Computed values

With r2SCAN+SOC, we obtain for PdFe₄W (space group F4̄3m) a spin magnetisation of 1.30 T. With r2SCAN, we obtain for C14H4N4O2S2 (space group P21/c) a r2SCAN gap without the coupling of 1.56 eV. With r2SCAN+rVV10, we obtain for C₁₀H₁₂BrNO₂ (space group P2₁) a field gradient Vzz (N) of -6.77 ×10²¹ V/m², a field gradient's asymmetry (N) of 0.45, a quadrupole coupling size (N) of 3.34 MHz, a highest NQR line (N) of 2.89 MHz, a field gradient Vzz (Br) of 74.3 ×10²¹ V/m² and a field gradient's asymmetry (Br) of 0.08. Calculations on ZnCo₂Fe (space group P4/mmm) with r2SCAN yield a unscreened plasma energy of free electrons of 5.85 eV, a least unscreened plasma energy over polarisations of 5.44 eV, a lowest plasmon of 15.42 eV, a plasmonic quality −ε1/ε2 at 633 nm of 0.33, a sunlight absorbed by an opaque piece of 35 % and a daylight through a 10 nm film of 23 %. Calculations on tetragonal LaOCl (space group P4/nmm) with r2SCAN yield a mean Bader basin volume (La) of 19.1 Å³, a mean Bader basin volume (O) of 12.9 Å³ and a mean Bader basin volume (Cl) of 27.0 Å³. Calculations on Pt2AuZn7 (space group P3m1) with r2SCAN yield a volume of 16.3 Å³ per atom. With r2SCAN, we obtain for Pt₁₀LaSr (space group Pmmm) a resistivity times mean free path along worst axis of 15.0 ×10⁻¹⁶ Ω m². Calculations on Zn₂Ag₃Sc (space group P6₃/mmc) with r2SCAN yield a bulk modulus of 94 GPa.